Computed values

At the r2SCAN level, CsCl-type cobalt monosilicide [Pm3̄m] (+0.8% uniaxial deformation along [001]) shows a ⟨v_F⟩ of 2.590 10⁵ m/s, a near-E_F spin polarization of -64.54 %, a highest spin magnetic moment among all atomic sites of 0.942 Bohr magnetons, a strain energy of 0.513 meV/atom and a uniaxial stress (tension positive) of 1.879 GPa.
According to SCAN, LaBi [P4/mmm] (at 6 GPa) (remark: doubtful) has a ⟨v_F⟩ of 4.031 10⁵ m/s.
According to r2SCAN, cubic HfAuCuIn [F4̄3m] (remark: doubtful) has a ⟨v_F⟩ of 7.370 10⁵ m/s.
According to HSE06, ThPb [Pm-3m] (remark: doubtful) has a ⟨v_F⟩ of 3.750 10⁵ m/s.
According to mBEEF, orthorhombic InAlPSb [Pmmm] (using the InGaPSb cell parameters) (remark: doubtful) has a ⟨v_F⟩ of 9.040 10⁵ m/s.
According to r²SCAN-L, tetragonal CaNiO₂ [P4/mmm] (external pressure of 8 GPa) (remark: doubtful) has a ⟨v_F⟩ of 2.218 10⁵ m/s, a near-E_F spin polarization of -44.47 % and a highest spin magnetic moment among all atomic sites of 0.157 Bohr magnetons.
At the PBEsol level, Mo2RhAl [P4/mmm] shows a ⟨v_F⟩ of 2.744 10⁵ m/s, a G_H of 98.10 GPa, a VRH Young's modulus of 258.1 GPa, an elastic stiffness constant C11 of 445.5 GPa, an elastic stiffness constant C12 of 89.07 GPa and an elastic stiffness constant C13 of 188.8 GPa.
According to r²SCAN+rVV10, quaternary Heusler CrFeCoGe [F-43m] (+1.6% biaxial strain in the (001) plane, other dimensions held) has a ⟨v_F⟩ of 1.831 10⁵ m/s, a near-E_F spin polarization of 94.54 %, a highest spin magnetic moment among all atomic sites of 2.173 Bohr magnetons, an orbital moment of the most magnetic element of -0.012 Bohr magnetons and a strain energy of 7.718 meV/atom.
At the SCAN level, tetragonal NbRu [P4/nmm] (remark: doubtful) shows a ⟨v_F⟩ of 2.933 10⁵ m/s.
According to PBEsol, cubic MnNi₂Li [Fm3̄m] has a ⟨v_F⟩ of 2.893 10⁵ m/s, a near-E_F spin polarization of 16.37 %, a G_H of 62.55 GPa, a VRH Young's modulus of 162.1 GPa, an elastic stiffness constant C11 of 173.3 GPa and an elastic stiffness constant C12 of 111.8 GPa.
According to PBEsol, Mn2CoGa [P4/mmm] has a ⟨v_F⟩ of 2.675 10⁵ m/s, a near-E_F spin polarization of -10.69 %, a highest spin magnetic moment among all atomic sites of 2.877 Bohr magnetons and an orbital moment of the most magnetic element of 0.016 Bohr magnetons.
At the MS1 level, hexagonal ZrPo [P6₃/mmc] (remark: doubtful) shows a ⟨v_F⟩ of 3.829 10⁵ m/s.